compound	space group	system	functional	remark	result
monoclinic Ta₃GeSi₅	C2	-	SevenNet-l3i5 (machine-learned potential)	-	lowest ω_opt(Γ) (< 0 if imaginary) 102.7 cm^-1
tetragonal Ag₂GaBO₄	I4̄	-	DFT-r2SCAN	-	theoretical E_gap 0.91 eV
Sr5CaO6	C2/m	-	r2SCAN+D3(BJ)	-	volume 16.4 Å^3/atom
hexagonal La₃Pd₂NiSn₃	P6̄2m	(101̄0) slab, 6.6 Å film	DFT-HSE06	-	theoretical E_gap 0.00 eV
rhombohedral ordered In₀.₂Ga₀.₈P	R3m	(112̄0) slab, 3.9 Å film	DFT-HSE06	-	theoretical E_gap 2.53 eV
triclinic Ba₄Au₃	P1̄	-	DFT-r2SCAN	-	lattice parameter a 4.779 Å; lattice constant b 8.173 Å; lattice constant c 8.931 Å
tetragonal ordered Mg₀.₂Cd₀.₈S	I4̄m2	(1 0 0) slab, 8.2 Å film	DFT-HSE06	-	theoretical lowest direct band-gap energy E_dir 2.853 eV
monoclinic MoPAs	C2/m	-	DFT-r2SCAN	-	electronic density of states near the Fermi level (within about 0.2 eV) 0.230 states/eV per atom
cubic dimagnesium germanide	-	sulfur atom occupying a germanium lattice site (SGe), 6.25% S	DFT-PBEsol	-	theoretical energy of the lowest unoccupied state relative to the highest occupied state 0.000 eV
monoclinic Zn₃PBrI₂	Pm	gallium atom occupying a zinc lattice site (GaZn) (site 3 of 3), 1 in 12	DFT-PBEsol	-	net magnetic moment of the simulation cell (spin only) 0.926 μ_B; largest atomic spin magnetic moment 0.194 μ_B
Co2PtNi3	Amm2	(010) surface, 3.9 Å film	DFT-PBEsol	-	electronic density of states near the Fermi level (within about 0.2 eV) 1.578 states/eV per atom; spin polarization P close to the Fermi level -76.11 %; largest atomic spin magnetic moment 2.018 μ_B
orthorhombic SrCa₂ZnN	Pmmm	barium atom occupying a strontium lattice site (BaSr), 1 in 6	DFT-r2SCAN	-	lattice parameter a 4.855 Å; lattice constant b 4.865 Å; lattice constant c 5.342 Å; mean distance between the dopant and its 2 nearest neighbours 2.780 Å; relative change in volume per atom 1.225 %
tetragonal CoCuP	P4/nmm	-	DFT-r2SCAN	-	volume 11.3 Å^3/atom
monoclinic Ba₃Zn₂Ge₄	C2/m	-	DFT-PBEsol	-	formation energy -0.56 eV per atom
orthorhombic HfZr₂PtAu₂Al₃	Amm2	indium atom occupying a gold lattice site (InAu), 1 in 8	MGGAC	-	electronic density of states near the Fermi level (within about 0.4 eV) 0.346 states/eV per atom
orthorhombic CoNiSi₄	Pmmn	-	DFT-PBEsol	-	formation energy -0.56 eV per atom
cubic BaSnO3	Pm-3m	Mo substituting for Sn, 1 in 7	DFT-r2SCAN	-	lattice parameter a 4.127 Å; mean distance between the dopant and its 6 nearest neighbours 2.044 Å; relative change in volume per atom -0.316 %
tetragonal SrAg₂GeSi	I4mm	(1 0 0) slab, 6.6 Å film	rev-vdW-DF2	-	electronic density of states near the Fermi level (within about 0.2 eV) 0.398 states/eV per atom
trigonal BaOsTeO₆	P312	-	M11	-	theoretical energy of the lowest unoccupied state relative to the highest occupied state 6.924 eV; largest atomic spin magnetic moment 1.670 μ_B
hexagonal MnFe₂Co	P6̄m2	(112̄0) slab, 6.1 Å film	vdW-DF-C09	doubtful	vacuum work function 3.97 eV
cubic Mg₂YAu	F4̄3m	neutral antisite yttrium on the magnesium sublattice (YMg) (next to 4 Mg and 4 Y), 32-atom cell	DFT-r2SCAN	-	electronic density of states near the Fermi level (within about 0.4 eV) 0.379 states/eV per atom
cubic Hf₆Zr₂N	Fm3̄m	-	optB88-vdW	doubtful: it includes the strain energy of another functional's geometry	formation energy -0.48 eV per atom
tetragonal ordered Sc₃In₀.₅Ga₀.₅	P4/mmm	niobium atom occupying a scandium lattice site (NbSc) (next to 4 In and 8 Sc), 1 in 24	DFT-PBEsol	-	electronic density of states near the Fermi level (within about 0.4 eV) 1.294 states/eV per atom
trigonal Mn₂Ga₂Sn	P3̄m1	(101̄0) slab, 11.3 Å film	DFT-r2SCAN	-	total magnetic moment per atom 1.42 μB/atom
AlBN2	Imm2	Zn substituting for B (site 1 of 3), 25% Zn	revTPSS	doubtful	net magnetic moment of the simulation cell (spin only) 0.150 μ_B; largest atomic spin magnetic moment 0.048 μ_B
Cr3Si-type Mo₃Pt	-	-	AM05+SOC	-	electronic density of states near the Fermi level (within about 0.4 eV) 1.023 states/eV per atom
NiAs-type TiSe	P63/mmc	-	DFT (LDA)	-	electronic density of states near the Fermi level (within about 0.4 eV) 0.717 states/eV per atom
monoclinic V₂Pt₃Se₅Te₅	Cm	-	r2SCAN+D3(BJ)	-	volume 23.1 Å^3/atom
L12 CrNi₃	-	-	DFT-PBEsol	-	electronic density of states near the Fermi level (within about 0.4 eV) 1.198 states/eV per atom; spin polarization P close to the Fermi level 65.97 %; largest atomic spin magnetic moment 2.007 μ_B
Mg2HgZn5S8	P3m1	neutral Zn vacancy (site 3 of 5), 64-atom cell	DFT-PBEsol	doubtful: the moment doesn't fit the electron count, so bands are partly filled on this k-mesh	net magnetic moment of the simulation cell (spin only) 1.472 μ_B; largest atomic spin magnetic moment 0.194 μ_B
TiSnS3Se	-	neutral Se vacancy (next to 2 Sn and 1 Ti) in a sheet, 36-atom cell	DFT-r2SCAN	-	net magnetic moment of the simulation cell (spin only) 2 μ_B; largest atomic spin magnetic moment 0.482 μ_B
orthorhombic Cd₃Zn₂SeTe₄	Imm2	(0 1 0) slab, 4.4 Å film	DFT-HSE06	-	theoretical E_gap 2.39 eV